DFT results

SbS2 (space group C2/m)
functional: M08-HX
calculated Eg (direct): 4.056 eV